Computed values

TlLaF4 (Pnma), temperature: 900, bands: hse06, carriers: electrons, doping: 19; perturbation theory (r2SCAN); electronic relative permittivity ε_el provided to AMSET 3.1
SnPbTe2 (R-3m, No. 166); perturbation theory (r2SCAN); electronic relative permittivity ε_el provided to AMSET 33.4
In3CuP2S2 (Fmm2, No. 42), temperature: 600, bands: hse06, carriers: electrons, doping: 19; perturbation theory (r2SCAN); electronic relative permittivity ε_el provided to AMSET 9.7
CdBi2O2Se2 (P-4m2, No. 115), temperature: 900, bands: hse06, carriers: electrons, doping: 19; perturbation theory (r2SCAN); electronic relative permittivity ε_el provided to AMSET 9.2
Sn3RbAs3 (Pnma, No. 62); perturbation theory (r2SCAN); electronic relative permittivity ε_el provided to AMSET 11.3
Ag2Ca4O7 (P21/c, No. 14); perturbation theory (r2SCAN+U); electronic relative permittivity ε_el provided to AMSET 6.7
spinel Sc2MgTe4; perturbation theory (r2SCAN); electronic relative permittivity ε_el provided to AMSET 8.3
Cd4TeS3 (I-42m), temperature: 300, bands: hse06, carriers: electrons, doping: 19; perturbation theory (r2SCAN); electronic relative permittivity ε_el provided to AMSET 6.1
Ge3P4 (I-42m), temperature: 600, bands: hse06, carriers: electrons, doping: 19; perturbation theory (r2SCAN); electronic relative permittivity ε_el provided to AMSET 13.3
Ga2Mg2Te2S3 (P-3m1, No. 164); perturbation theory (r2SCAN); electronic relative permittivity ε_el provided to AMSET 6.5
HgCu2SiSe2S2 (C2, No. 5); perturbation theory (r2SCAN); electronic relative permittivity ε_el provided to AMSET 9.6
CdCuAgSiSe4 (I-4, No. 82); perturbation theory (r2SCAN); electronic relative permittivity ε_el provided to AMSET 8.1
Ge2TeS2 (Cc), temperature: 600, bands: hse06, carriers: holes, doping: 19; perturbation theory (r2SCAN); electronic relative permittivity ε_el provided to AMSET 6.4
U2V2O11 (P21/c); perturbation theory (r2SCAN); electronic relative permittivity ε_el provided to AMSET 3.8
Sr-åkermanite (strontium magnesium disilicate) (P-421m, No. 113); perturbation theory (r2SCAN); electronic relative permittivity ε_el provided to AMSET 2.7
LiSbTeO6 (P-31c, No. 163); perturbation theory (r2SCAN); electronic relative permittivity ε_el provided to AMSET 3.4
RuBiTe (P21/c, No. 14), temperature: 600, bands: hse06, carriers: electrons, doping: 19; perturbation theory (r2SCAN); electronic relative permittivity ε_el provided to AMSET 25.3
Nb2SiTe4 (P-1, No. 2); perturbation theory (r2SCAN); electronic relative permittivity ε_el provided to AMSET 16.9
Sn3SrS4 (Pm, No. 6); perturbation theory (r2SCAN); electronic relative permittivity ε_el provided to AMSET 11.0
BaCaSn (Pnma), temperature: 900, bands: hse06, carriers: electrons, doping: 19; perturbation theory (r2SCAN); electronic relative permittivity ε_el provided to AMSET 14.2
Y7Cu3Te12 (P1); perturbation theory (r2SCAN); electronic relative permittivity ε_el provided to AMSET 9.5
YSb3Te6 (P21/m, No. 11); perturbation theory (r2SCAN); electronic relative permittivity ε_el provided to AMSET 18.3
HgLi2GeO4 (I-42m, No. 121); perturbation theory (r2SCAN); electronic relative permittivity ε_el provided to AMSET 4.0
Al2BiSb (I-42d); perturbation theory (r2SCAN); electronic relative permittivity ε_el provided to AMSET 12.0